Calculated properties

compound & symmetry & method & result \\
\hline
FeTl2IF4 & P2_1/c, monoclinic & r²SCAN & largest local moment 3.94 μ_B; μ_0M_s 0.00 T; ferromagnetic stabilization energy relative to the lowest competing magnetic order -119 meV per magnetic atom \\
CdPtPa & P-62m, hexagonal & r²SCAN & mean atomic volume 21.5 Å³ per atom \\
lithium chloride & P6_3/mmc, hexagonal & r²SCAN & TDDFT absorption depth at 30.4 nm 425.5 nm; TDDFT absorption depth at 58.4 nm 13.2 nm; TDDFT reflectance at 30.4 nm 0.19 %; TDDFT reflectance at 58.4 nm 6.7 %; attenuation length at λ = 30.4 nm normalized to its value at λ = 58.4 nm 32.2 \\
PtMgSi & Pnma, orthorhombic & r²SCAN & planar-surface αs 42 %; localized surface plasmon resonance quality factor −ε1/ε2 at 633 nm 0.34; spectral reflectance at 633 nm 62 %; visible light transmission (VLT) at 10 nm film thickness 33 % \\
B2TeO6 & P-1, triclinic & r²SCAN+rVV10 & magnetic moment per atom 0.00 μB per atom \\
WTiO4 & C2/m, monoclinic & PBEsol & magnetic moment per atom 0.00 μB per atom \\
KPdBr4F & P4/mcc & r²SCAN+rVV10 & Vzz(Br) 47.10 10²¹ V/m²; asymmetry parameter of the electric field gradient at the bromine site 0.40; nuclear quadrupole resonance frequency of ⁷⁹Br 180.46 MHz; CQ(⁷⁹Br) 351.57 MHz \\
CuLi2B & P-3m1, trigonal & r²SCAN+rVV10 & magnetic moment per atom 0.00 μB per atom \\